Calculations on one Ga atom on a free-standing pristine TiS2 monolayer with the octahedral 1T structure with rev-vdW-DF2 on r²SCAN+rVV10 geometries (remark: the same calculation in r2SCAN+rVV10 missed its lab check) yield a binding energy (at its deepest site, against the free atom, positive if bound) of 2.95 eV and an energy relative to the free atom (at the transition state for passing through) of 0.30 eV.
Calculations on the reaction Co(CH3NC(CH3)NCH2)* → Co* + CH3NC(CH3)NCH2* on Co/Si-terminated CoSi(100) precovered with 6.8 SiCl per nm² (slab area 1.17 × 10⁻¹⁴ cm² per cell) with RPBE//rev-vdW-DF2 (remark: the layer has a lower arrangement that the search missed; the saddle has no imaginary mode on a rigid slab; the layer rearranges into a lower form than its reference; it binds differently on the clean surface) yield an energy of the transition state less that on the clean surface, both relative to the gas of 1.11 eV.
With r²SCAN on HSE06 geometries, we obtain for Ga on In's site next to a vacancy of In in bixbyite In2O3 [Ia-3] (charge 0, spin 1/2, on the In site with 6 O at a mean 2.19 Å and the In site with 6 O at a mean 2.19 Å, about C1 symmetry, nucleus: In with 6 O at 2.13 to 2.45 Å, 2.45 Å from the atom with the most spin) a quadrupole coupling eQVzz/h of ¹¹⁵In of 214 MHz and a net spin on the atom (in its Voronoi cell) of -0.002 electrons.
With hybrid DFT (HSE06), we obtain for the complex formed by Si on the Ga site and C on the O site (SiGa–CO) in β-Ga2O3 [No. 12] (lowest-energy configuration for each charge state) (remark: not checked against measurements) a change in formation energy at a hydrostatic volume change of -1.5% (charge -1, Fermi level at the valence band top) of 62 meV, a change in formation energy at a hydrostatic volume change of +1.5% (charge -1, Fermi level at the valence band top) of -65 meV, a change in formation energy at -2% biaxial strain in the (001) plane (charge -1, Fermi level at the valence band top) of 157 meV, a change in formation energy at +2% biaxial strain in the (001) plane (charge -1, Fermi level at the valence band top) of -260 meV, a change in formation energy at -1% strain under uniaxial stress along [100] (charge -1, Fermi level at the valence band top) of 59 meV and a change in formation energy at +1% strain under uniaxial stress along [100] (charge -1, Fermi level at the valence band top) of -63 meV.
Calculations on the etch step (*Si)2(*SiH)Si(OH) + H2O(g) + H2O(g) → (*Si)2Si(OH)2 + *SiH2 + H2O(g) (H2O breaking the Si-Si dimer bond, with a second H2O as the proton's relay) on Si(100)-(2×1) with mixed OH/H termination, one OH and one H on every dimer, all OH on a common side of the row (periodic surface cell, 1.18 nm² in area) with transition-state theory on HSE06-D3(BJ)//r²SCAN+rVV10 (remark: r2SCAN+rVV10 missed its lab check on barriers; a higher saddle may lie on the way) yield a log10 of the rate constant of crossing the barrier in s⁻¹ (from the adsorbed state, 25 °C) of -15.3, a log10 of the rate constant of crossing the barrier in s⁻¹ (from the adsorbed state, 250 °C) of -3.7 and a log10 of the rate constant of crossing the barrier in s⁻¹ (from the adsorbed state, 600 °C) of 2.5.
Calculations on a C atom (in C6H15O3Si; bonded to 2 H, O and C; one of 3 alike) of reacted Si(OEt)4 (split into C6H15O3Si (on Al and Ru) and C2H5O (on Al and Ru)) on pristine RuAl (110) facet (coverage 1.00 × 10¹⁴ cm⁻²) with r²SCAN+rVV10 (remark: other products may be lower) yield a bond length C-H of 1.10 Å, a bond length C-O of 1.43 Å, a bond length C-C of 1.51 Å and a height above the adsorbate-free surface's top heavy atom of 3.2 Å.
Calculations on Pd migration by the interstitial mechanism in HfZrO4 [Pc] (an ordered alloy, path: the lowest for long-range travel along one line, charge 0) with DFT (PBEsol) (remark: a rival form or path lies close; not checked against measurements) yield a lowest principal value of the saddle's elastic dipole less the ground state's orientation average (positive if it expands the crystal) of -8.1 eV, a middle principal value of the saddle's elastic dipole less the ground state's orientation average (positive if it expands the crystal) of 5.9 eV and a highest principal value of the saddle's elastic dipole less the ground state's orientation average (positive if it expands the crystal) of 17.0 eV.
With DFT (PBEsol), we obtain for the band of the O-H stretch of hydrogen-bonded OH bonded to two Hf (2 modes per cell) at the reacting site before the step OH* + EtSH → SEt* + H2O on OH-covered monoclinic HfO2(-111) (2.3 terminal OH nm⁻², 2.3 bridging OH nm⁻²) (computational cell 1.3 nm² in area) (remark: not checked against measurements; rough, from few k-points) an infrared intensity (per cell, summed over both in-plane directions) of 5000 km/mol.
With r²SCAN on r²SCAN+rVV10 geometries, we obtain for a substrate-free ZrO2 film 5 cation layers thick, cut parallel to the (-111) plane of the monoclinic P21/c crystal (H2O coverage of 1 per 44 Å² on each side) (remark: not checked against measurements; sensitive to the arrangement of H) a magnitude of the difference between its faces' vacuum levels of 0.00 eV.
Calculations on an ordered monolayer of the phosphonic acid C11H25O3P (R-PO(OH)2 → RPO3H* + ½ H2, R = undecyl) on bare Cu(111) (5.21 molecules per nm², 2 per cell) with rev-vdW-DF2 (remark: this kind of calculation missed its lab check; such tilts were far too large) yield a mean tilt of the tails from the surface normal of 30 degrees.
With r²SCAN+rVV10//rev-vdW-DF2, we obtain for the reaction CH2NC* → CHNC* + H* on Si-terminated IrSi(011) (axes b < a < c) (remark: the same calculation in rev-vdW-DF2 missed its lab check) an activation barrier from the adsorbed reactant of 0.99 eV.
With DFT (r2SCAN), we obtain for wurtzite-structure GaN with 16.7% of its cation sites occupied by Sc ((0001) film, equibiaxial strain +1%, one SQS realization (Ga40Sc8N48), lowest unconstrained path found for polarization switching in 48 f.u.) (remark: not checked against measurements) a switching barrier of 94.0 meV per formula unit.
With r²SCAN+rVV10, we obtain for Pb single atom on freestanding graphene with a one-hexagon pore whose 6 edge atoms are singly passivated by H (remark: this method missed its lab check) a binding energy (at its deepest site, against the free atom, positive if bound) of 1.03 eV, an energy relative to the free atom (at the transition state for passing through) of 0.89 eV, an energy relative to bulk Pb (at its deepest site) of 2.07 eV, an energy relative to bulk Pb (at the transition state for passing through) of 4.00 eV, an energy relative to an adatom on the pristine sheet (at its deepest site) of -0.56 eV and an energy relative to an adatom on the pristine sheet (at the transition state for passing through) of 1.37 eV.
With rev-vdW-DF2, we obtain for CCCCHO* dissociation to CCCCO* + H* at the (110) surface of molybdenum (remark: this method missed its lab check) an activation barrier from the adsorbed reactant of 1.24 eV.
With ωB97M-V//ωB97X-D3(BJ), we obtain for the gas-phase dissociative electron attachment e⁻ + ZrCl3(OMe) → ZrCl2(OMe)⁻ + Cl (remark: not checked against measurements) a thermochemical threshold energy at 0 K of 4.03 eV.
With DFT (PBEsol), we obtain for zinc blende GaN doped with 50% Lu on the cation sites (σ = 0, single SQS configuration, Ga24Lu24N48) (remark: not checked against measurements) a lattice constant a of 4.789 Å.